compound	system	theory	remark	C_Q (e²qQ/h) of ⁷¹Ga [MHz]	EFG tensor asymmetry
a-InGaZnO$_4$ (cooling rate 3 K/ps)	Ga atom (bonded to 4 O; 3.86 Å from the defect) at an O vacancy (charge 0; the missing O was bonded to 2 In and 1 Zn; nearest metals Zn at 1.6 Å, In at 1.9 Å, In at 1.9 Å, Ga at 3.3 Å and Zn at 3.6 Å)	DFT-r2SCAN	such values missed their lab check; a learned potential made the glass	11.8	0.67